{"compound": "an extra Ar atom in amorphous Ru50Ta50", "system": "in one cell, at the most stable site, with nearby atoms Ta 2.55, Ru 2.63, Ta 2.64, Ta 2.76, Ru 2.89, Ta 2.90, Ta 3.24 Å away", "method": "r2SCAN", "remark": "a most stable site has a host atom moved to another place, and a lower one may have been missed; a learned potential made the glass", "Ar vib. freq. (lowest of 3, fixed host) [cm-1]": 154, "median of the three argon vibration frequencies in the frozen-host approximation [cm-1]": 186, "highest of the three Ar vibrational frequencies with host atoms fixed [cm-1]": 248}